NbFeAs (Pnma), (001) surface, ending in Fe over As / DFT-r2SCAN / work function φ 4.11 eV
CaAuGa6 (P4/mmm), (0 0 1) surface plane, Ca-terminated, with Ga beneath / DFT-r2SCAN / work function φ 2.65 eV